Simulation summary

According to DFT-HSE06, a C dopant on an O site in monoclinic HfO₂ (space group P2₁/c) (O site with Hf coordination number 3 and average bond distance 2.08 Å, supercell moment 1 μB for charge +1, 0 μB for charge 0, metastable atomic arrangement for charge 0) (remark: it has rearranged away from the named sites; one charge is never the lowest (negative U); the host also self-traps holes; such energies were too low in their lab check) has a vertical PL energy, valence band hole captured by the defect at q = 0 of 1.94 eV and a vertical excitation energy from the VBM to the defect level, initial charge state +1 of 4.77 eV.